PdS<sub>6</sub>Br<sub>2</sub> (P-1, triclinic), +1% uniaxial strain along [001], other dimensions held; DFT-HSE06; computed energy gap 1.97 eV